DFT results

PBEsol (partly with r2SCAN force constants) + T-matrix and Boltzmann transport run on 4H-SiC, Ag(C) center, 4H phase, 1×10²⁰ cm⁻³ defects on C h sites, charge state +3, without free-carrier scattering (remark: the same calculation in r2SCAN missed its lab check on dopants that give free carriers; the defect's scattering is probably a little low; from a small supercell, whose images affect the defect strongly) finished: mean phonon-defect scattering rate (2 THz) = 270 ns⁻¹, mean phonon-defect scattering rate (3 THz) = 9.5 ns⁻¹, mean phonon-defect scattering rate (4 THz) = 13 ns⁻¹, mean phonon-defect scattering rate (6 THz) = 41 ns⁻¹, mean phonon-defect scattering rate (8 THz) = 120 ns⁻¹, mean phonon-defect scattering rate (12 THz) = 130 ns⁻¹